orthorhombic MgHfZrIn (#51), superlattice with 1/1 periodicity by DFT-PBEsol => E_form -0.15 eV/atom
tetragonal Fe6AlGa (#123), superlattice with 1/1 periodicity by PET-OMat-S (machine-learned potential) => E_form -0.14 eV/atom
trigonal Ba3SSe2 (#164) by DFT (LDA) (remark: doubtful: it includes the strain energy of another functional's geometry) => E_form -2.11 eV/atom
monoclinic LaYTa2O8 (#3), superlattice with 1/1 periodicity by SevenNet-0 (machine-learned potential) => E_form -3.29 eV/atom